Within PBEsol, Ca substituting for Ba in Ba2Au3AgGa4 (C222) (1 in 6) is found to have a density of states within about 0.4 eV of the Fermi energy of 0.510 states/eV per atom.
A (110)-oriented surface of tetragonal intermetallic Y2PtIn (P4/mmm) (10.0 Å film) was studied in r²SCAN, where its surface energy σ equals 0.97 J m⁻².
Within PBEsol, a (010)-oriented surface of monoclinic strontium silver germanide (Sr2AgGe2) (C2/m) (9.3 Å film) is found to have a calculated energy gap of 0.00 eV.
Within r²SCAN, titanium at the molybdenum position (site 2 of 2) in orthorhombic intermetallic Mo2Ir5Pt (Amm2) (1 in 8) is found to have a substitution energy of -2.17 eV.
Within HSE06+D3, an ultrathin sheet of monoclinic Hf2S3Se (P2_1/m) (2 layers) is found to have a calculated energy gap of 1.64 eV.
Within PBEsol, a (110) film of Ir5CoAl4 (about 8 Å thick) is found to have an electron work function of 5.07 eV.
hexagonal intermetallic BaMg6Ga4 (P-6m2) was studied in rev-vdW-DF2, where its density of states within about 0.4 eV of the Fermi energy equals 0.314 states/eV per atom.
hexagonal intermetallic Sc2Fe3Al (P6_3/mmc) was studied in r²SCAN (remark: doubtful), where its K_0 equals 101 GPa.